Q: What does HSE06 give for a (11-20)-cut slab of Al2CaSi2 (about 8 Å thick, with Mg for the outermost Ca)?
A: The calculated band gap is 0.5 eV.